Computed values

1. HfZrPtTe6 [P3m1], neutral vacant tellurium site (site 4 of 6), pure-element reservoirs, 36-atom supercell: optB88-vdW (remark: doubtful: it includes the strain energy of another functional's geometry) formation enthalpy 1.65 eV
2. Hf2Ti5N7 [R-3m], P substituting for N (site 4 of 4), 14.3% P: r²SCAN+rVV10 electronic DOS in a window of about ±0.4 eV centered on the Fermi energy 0.418 states/eV per atom
3. Li4Ge2S5O [Cm]: r²SCAN harmonic mean of the directional hole effective masses 0.907 m0, E_mix (ref. Li2GeO3 and Li2GeS3, both Imm2) 90.14 meV per atom
4. ordered Sb2Se0.5Te2.5 [Imm2]: MACE-MPA-0 (machine-learned potential) volume per atom 31.3 Å³/atom
5. AuInTe2 [Pccm]: HSE06+D3 computed band-gap energy 1.39 eV
6. Rh7Pd [Fm-3m], In substituting for Pd, 1 in 4: r²SCAN substitutional energy -0.89 eV
7. orthorhombic perovskite SrZrO3 [Pnma], silver incorporated on the strontium sublattice, 1-in-8 replacement: r²SCAN length of lattice vector a 5.839 Å, unit-cell parameter b 8.184 Å, c 5.776 Å, average distance from the dopant site to its 8 nearest neighbors 2.787 Å, per-atom volume change ΔV/V_0 -0.628 %
8. KCO2H [Cmcm]: BLYP computed band-gap energy 4.50 eV
9. Ag4Cu(0 0 1) slab [Cmcm], 8.0 Å slab: EAM (force field) surface energy γ 0.96 J/m^2
10. SnGe3 [Imm2], (010) surface, 6.8 Å film, hydrogen-capped: r²SCAN+D3(BJ) electron affinity (EA) 4.17 eV
11. ordered Cs0.4Li0.6I(0 1 0) slab [C2/m], 4.7 Å slab: GGA-PBEsol surface energy γ 0.12 J/m^2
12. Y5Ge3 [Fmmm], arsenic incorporated on the germanium sublattice (9-fold site), 1-in-12 replacement: GGA-PBEsol substitutional energy -0.81 eV
13. Ru3CoRh2Al6 [Cmmm], Pt substituting for Co, 1 in 4: SOGGA electronic DOS in a window of about ±0.4 eV centered on the Fermi energy 0.472 states/eV per atom
14. double perovskite NaLa2RuO6, rhenium incorporated on the ruthenium sublattice, 1-in-4 replacement: GGA-PBEsol (remark: not the ground state) computed largest spacing between adjacent energy levels near the Fermi level 0.213 eV, computed highest occupied to lowest unoccupied eigenvalue gap 0.000 eV
15. Ba2CaSnSe4 [P2/m], bromine incorporated on the selenium sublattice (next to 3 Ba, 1 Ca and 2 Sn), 1-in-16 replacement: r²SCAN length of lattice vector a 7.692 Å, unit-cell parameter b 4.513 Å, c 7.810 Å, average distance from the dopant site to its 6 nearest neighbors 3.321 Å, per-atom volume change ΔV/V_0 0.770 %
16. Hf2Mo2C3 [C2/m], (001) surface, 5.2 Å film: r²SCAN surface energy γ 2.42 J/m^2
17. Pb3Sn2S4Se(1 0 0) slab [I4mm], 8.3 Å slab: GGA-PBEsol surface energy γ 0.31 J/m^2
18. Sn2Si5C [I-4]: PET-MAD-S 1.6 (machine-learned potential) volume per atom 19.9 Å³/atom
19. In2GaP2Sb [I-4m2], (100) surface, 10.5 Å film: GGA-PBEsol electron affinity (EA) 4.22 eV
20. Pt2NiZn [I4/mmm]: r²SCAN net magnetic moment μ 0.34 Bohr magnetons per atom
21. CaAg4Zn2(1 0 0) slab [I4/mmm], 10.4 Å slab: r²SCAN+rVV10 surface energy γ 1.24 J/m^2
22. CrAlSe3 [Cmc21], neutral selenium-on-aluminum antisite, pure-element reservoirs, 30-atom supercell: rVV10 formation enthalpy 3.42 eV
23. Al5P4Sb [I-4], neutral P interstitial, 40-atom cell, from the pure elements: GGA-PBEsol formation enthalpy 2.68 eV
24. 6R-TaSe2 [R3m], W substituting for Ta (site 1 of 2), 1 in 8: MACE-MPA-0 (machine-learned potential) (remark: doubtful: it includes the strain energy of another functional's geometry) substitutional energy 1.24 eV
25. L12 Ni3Al(3 1 1) slab, 4.2 Å slab: r²SCAN electronic DOS in a window of about ±0.2 eV centered on the Fermi energy 0.756 states/eV per atom, spin polarization ratio near the Fermi energy -32.81 %, maximum site-projected spin moment 0.606 μ_B
26. MgCuVO4 [Cmcm], S substituting for O (4-fold site), 1 in 16: GGA-PBEsol substitutional energy 2.95 eV
27. ordered AlP0.4As0.6 [C2]: r²SCAN computed lowest direct bandgap 2.227 eV
28. Ac2CoSnO6 [C2/m], aluminum incorporated on the cobalt sublattice, 1-in-4 replacement: PBEsol+SOC (remark: not the ground state) net spin magnetic moment per cell 7.99 μ_B, maximum site-projected spin moment 2.347 μ_B, largest absolute orbital contribution to an atom's magnetic moment 0.311 μ_B
29. Ba2RhNi [R3m], neutral Ni vacancy, 28-atom cell, from the pure elements: r²SCAN+rVV10 (remark: doubtful: it includes the strain energy of another functional's geometry) formation enthalpy 0.88 eV
30. ordered In0.75Ga0.25Te [Pmmm], neutral native tellurium interstitial, pure-element reservoirs, 32-atom supercell: PET-OMat-S (machine-learned potential) formation enthalpy 1.37 eV
31. Ca4Au5Si3 [Cm], neutral vacant calcium site (next to 7 Au, 4 Ca and 5 Si), supercell of 36 atoms: GGA-PBEsol (remark: doubtful: the average over energy may be far from the value at the Fermi level itself, and can even change the other way) electronic DOS in a window of about ±0.4 eV centered on the Fermi energy 0.370 states/eV per atom
32. ZrTe3 [P21/m], phosphorus incorporated on the tellurium sublattice (site 3 of 3), 1-in-24 replacement: r²SCAN+D3(BJ) electronic DOS in a window of about ±0.4 eV centered on the Fermi energy 0.286 states/eV per atom